the gas-phase dissociative ionization e⁻ + GaH2Me → GaHMe + H⁺ + 2 e⁻ by r2SCAN-D4//ωB97X-D3(BJ) (remark: not checked against measurements) → thermodynamic threshold energy at 0 K 16.92 eV
perovskite SrTiO3 with 2 In substituting for Ti and 1 O vacancy per 4 formula units, most stable configuration found, fully relaxed, monoclinic Cm, pseudocubic a ≤ b ≤ c by r2SCAN+rVV10 (remark: not checked against measurements) → length of lattice vector a 3.969 Å, b-axis length 4.046 Å, unit-cell edge length c 4.089 Å, V per formula unit 65.61 Å3, avg. ∠M–X–M (X = anion linking MX₆ octahedra) 158.5 deg, largest absolute difference between a cell angle and 90° 1.9 deg
amorphous-phase Zr2Al2O7, reaction Al-O + H2O → Al-OH + H-O of one molecule with one Al-O bond, for one 1.75 Å Al–O bond chosen for a low-energy transition state, attacked Al bonded to 4 O, leaving O bonded to 2 Al and 1 Zr at 108° and 112° to that bond by r2SCAN on r2SCAN+rVV10 geometries (remark: the same calculation in r2SCAN+rVV10 missed its lab check on reaction energies; a learned potential made the glass; other bonds change too; the search is unsure in glasses with a metal; the molecule falls apart with no barrier; the attacked bond doesn't fully break) → ΔE_rxn (vs. free molecule + empty glass, negative = favourable) -0.23 eV
the reaction CuCl* + Al* → AlCl* + Cu* on Cu(111) by harmonic transition-state theory on r2SCAN+rVV10//rev-vdW-DF2 (remark: the same calculation in rev-vdW-DF2 missed its lab check on barriers; the saddle is only one stage's, and another may be higher; DFT didn't follow the whole path) → lg(k_rev/s⁻¹) at 300 °C, site-normalised, unit coverages 6.2